{"formula": "indium on the hafnium site near the interface of a-HfO₂ on a-InGaZn₄O₇", "case": "distance to interface 2 = 6.0 Å, in a-HfO₂, O coordination number 6", "xc": "r2SCAN", "remark": "one site in one model; a metastable level in HSE06; involves a charge at which the stack's own anions bond to each other; the same calculation in HSE06 missed its lab check", "+1/0 trap level above the valence band edge of amorphous InGaZn₄O₇ [eV]": 0.95}
{"formula": "O_i near the a-Al₂O₃/a-InGaZn₄O₇ interface", "case": "0.7 Å into the amorphous Al2O3 from interface 1, bonded to 1 Al + 3 Zn at charge +1, bonded to 1 Al + 1 Ga + 1 Zn at charge -2", "xc": "HSE06", "remark": "one site in one model; a metastable level; the defect moves or rebonds away from this site; not converged with the cell's size; its depth differs with its charge; this method missed its lab check", "+1/-1 trap level above the valence band edge of amorphous InGaZn₄O₇ [eV]": 1.23}